We ran GGA-PBE on a (100)-oriented surface of O4TaW (space group Cmmm) (film thickness 3.5 Å) and found that its DOS near EF (about ±0.2 eV) is 0.634 states/eV per atom.
When scandium aluminate (space group Imma) is calculated with GGA-PBEsol, the E_f is -3.3 eV per atom.
When MgLu2S4 (space group I41/amd) is calculated with GGA-PBE, the theoretical width of the largest electronic gap close to EF is 1.680 eV and the theoretical ε(lowest unoccupied) − ε(highest occupied) is 1.680 eV.
When a neutral vacancy on the S sublattice (V_S) (site 3 of 3) in Mo2S3Se (space group P3m1) (24-atom supercell, elemental reference states) is calculated with vdW-DF-C09 (remark: doubtful: it includes the strain energy of another functional's geometry), the ΔEf is 3.7 eV.
We ran GGA-PBE on a neutral vacancy on the O sublattice (V_O) in antifluorite lithia (48 atoms per supercell) and found that its average outward movement of the atoms coordinating the defect site is 0.076 Å and its largest host-atom relaxation distance is 0.076 Å.
When a (010)-oriented surface of Ge2N4Si (space group P21/m) (film thickness 6.0 Å) is calculated with GGA-PBEsol, the E_vac − E_CBM is 4.9 eV.
We ran GGA-PBEsol on a (11-20)-oriented surface of AuPd (space group P-6m2) (film thickness 5.6 Å) (remark: doubtful) and found that its DOS near EF (about ±0.2 eV) is 0.967 states/eV per atom.
We ran BLYP on the (11-20) surface of InGaTe2 (space group R-3m) (6.4 Å film) and found that its DOS near EF (about ±0.2 eV) is 0.316 states/eV per atom.